{"formula": "OH-terminated α-cristobalite SiO2(101) bearing 4.9 single Si–OH groups per square nanometer", "case": "Cl atom (bonded to Ga; accepting an H bond from O; one of 3 alike) of intact adsorbed GaCl3, areal coverage of 0.61 per square nanometer", "xc": "r2SCAN on r2SCAN+rVV10 geometries", "Bader charge of Cl (ground state) [e]": -0.58, "Bader charge of Cl (with the core hole, counting its charge) [e]": 0.12, "adsorbate's gain of Bader electrons with the core hole (which overstates the charge transfer)": 0.10, "range of the initial-state Cl 2p3/2 shifts over the like atoms (highest less lowest) [eV]": 0.35}
{"formula": "bare α-Al2O3(0001)", "case": "Cl atom (bonded to Hf, and to Al of the surface; Cl-Hf 2.56 Å, Cl-surface Al 2.29 Å) of intact adsorbed HfCl4, coverage 0.73 per nm²", "xc": "r2SCAN on r2SCAN+rVV10 geometries", "remark": "at best metastable, as a reacted form is lower", "Bader charge of Cl (ground state) [e]": -0.73, "Bader charge of Cl (with the core hole, counting its charge) [e]": 0.02, "adsorbate's gain of Bader electrons with the core hole (which overstates the charge transfer)": 0.20}